Computed values

Compound; Symmetry; Case; Theory; Isotropic ¹¹B hyperfine coupling constant [MHz]; A_dip(¹¹B) (A∥ = A_iso + 2A_dip) [MHz]; C_Q(¹¹B) [MHz]; Spin density integrated over the atom's Voronoi cell [electrons]
BN; F-43m; vacancy of B, charge -1, spin 1, about Cs symmetry, nucleus: B with 4 N at 1.51 to 1.60 Å, 3.04 Å from the atom with the most spin, mean of 2 alike; DD-PBE0 on HSE06 geometries; -4.56; 1.06; -0.73; -0.001